crystal, space group, case, theory, remark, result
fcc nickel, -, "neutral Ni_i, 27-atom cell", DFT (r2SCAN), -, "near-Fermi-level density of states (DOS, window half-width ≈ 0.4 eV) 1.185 states/eV per atom; electron spin polarization in an energy window around E_F -73.92 %; M_tot per cell 19.83 μB; maximum local spin moment 0.737 μB"
Hf2WTiC4, R3m, "Se_C (next to 3 Hf and 3 W), 1 in 16", HISS, -, "near-Fermi-level density of states (DOS, window half-width ≈ 0.4 eV) 0.164 states/eV per atom"
hcp Co, P63/mmc, "Ti substituting for Co, 6.25% Ti", DFT (PBEsol), doubtful, "near-Fermi-level density of states (DOS, window half-width ≈ 0.4 eV) 1.048 states/eV per atom; electron spin polarization in an energy window around E_F -38.84 %; M_tot per cell 20.67 μB; maximum local spin moment 1.533 μB"
ordered Hf0.5Ti0.5TaSe4, P-1, -, r2SCAN+rVV10, -, "near-Fermi-level density of states (DOS, window half-width ≈ 0.4 eV) 0.422 states/eV per atom; mixing energy relative to TiTaSe4 and HfTaSe4 in the C2/m structure 2.167 meV per atom"
Pt4NaNi11, P4/mmm, middle pair, r2SCAN+rVV10, -, "near-Fermi-level density of states (DOS, window half-width ≈ 0.4 eV) 1.011 states/eV per atom; electron spin polarization in an energy window around E_F -69.95 %; M_tot per cell 21.04 μB; maximum local spin moment 1.016 μB; pair binding energy (negative = bound) -0.241 eV"
dichromium carbide (Cr2C), R-3m, -, DFT (PBEsol), -, "near-Fermi-level density of states (DOS, window half-width ≈ 0.4 eV) 0.872 states/eV per atom"
Hf2TaSe6, R-3, -, revTPSS, -, "near-Fermi-level density of states (DOS, window half-width ≈ 0.4 eV) 0.385 states/eV per atom"
TiTa5Al2C4, P-3m1, "neutral V_Al, 48-atom cell", DFT (PBEsol), -, "near-Fermi-level density of states (DOS, window half-width ≈ 0.4 eV) 0.335 states/eV per atom"
Pt12Co2Ni, I4/m, -, DFT (r2SCAN), -, "near-Fermi-level density of states (DOS, window half-width ≈ 0.4 eV) 1.020 states/eV per atom; electron spin polarization in an energy window around E_F -28.25 %; maximum local spin moment 2.250 μB; mixing energy relative to Pt4Ni and Pt4Co in the I4/m structure -3.607 meV per atom"
Cr3Si-type trimolybdenum silicide, -, "Ca_Mo, 1 in 24", DFT (PBEsol), -, "near-Fermi-level density of states (DOS, window half-width ≈ 0.4 eV) 0.486 states/eV per atom"
In3Au4Sb3Bi2, Cm, "neutral V_Au (next to 3 Bi and 5 Sb), 36-atom cell", hybrid DFT (HSE06), -, "near-Fermi-level density of states (DOS, window half-width ≈ 0.4 eV) 0.343 states/eV per atom"
Sm3AlC, Pm-3m, -, HISS, -, "near-Fermi-level density of states (DOS, window half-width ≈ 0.4 eV) 0.395 states/eV per atom; electron spin polarization in an energy window around E_F -17.52 %; maximum local spin moment 4.985 μB"